Crystal  Case  Functional  Remark  Rate coefficient for ionization by electron impact (Maxwell–Boltzmann distribution, k_BT_e = 2 eV) [m³/s]  Rate coefficient for ionization by electron impact (Maxwell–Boltzmann distribution, k_BT_e = 3 eV) [m³/s]  Rate coefficient for ionization by electron impact (Maxwell–Boltzmann distribution, k_BT_e = 5 eV) [m³/s]  Rate coefficient for ionization by electron impact (Maxwell–Boltzmann distribution, k_BT_e = 10 eV) [m³/s]
gaseous AlMe2(SH)  name: dimethyl(sulfanyl)aluminium  binary-encounter-Bethe (BEB) theory on G0W0 levels//ωB97X-D3(BJ)  not checked against measurements  4.1e-16  3.4e-15  2.2e-14  1.1e-13
gaseous FeI2(CO)2  name: dicarbonyldiiodoiron  binary-encounter-Bethe (BEB) theory on G0W0 levels//ωB97X-D3(BJ)  not checked against measurements; a ground state's spin is unsure  1e-15  7e-15  3.7e-14  1.6e-13